Calculated properties

Si(100) 2×1 with both atoms of every dimer bearing one Cl, etch step (*Ge)SiCl3 + HCl(g) → *GeH + SiCl4(g) (HCl breaking the last Si-Ge back bond; once the site has reacted with 2 Cl2; Ge in place of two of the site's Si neighbours), periodic surface cell, 1.18 nm² in area; HSE06-D3(BJ)//r²SCAN+rVV10 (remark: r2SCAN+rVV10 missed its lab check on barriers; a higher saddle may lie on the way; a lower path may exist; includes the strain of a crowded layer; other bonds change too); energy barrier referenced to an intermediate: 2.45 eV; transition-state energy relative to the separated reactants: 0.65 eV; transition-state energy relative to the adsorbed products: 3.50 eV
amorphous Al2O3 with 7.2 OH per nm², reaction RuCp2 → Ru(C5H5)* + C5H5* (RuCp2 = bis(cyclopentadienyl)ruthenium), 1.11 nm² cell; rev-vdW-DF2//r²SCAN+rVV10 (remark: r2SCAN+rVV10 missed its lab check on barriers; a higher saddle may lie on the way; one patch of a glass that a learned potential made; the saddle covers only part of the step; the saddle may be that of another motion; the slab has a lower form); activation energy E$_{a}$ referenced to the adsorbed state: 3.37 eV; transition-state energy relative to the separated reactants: 2.59 eV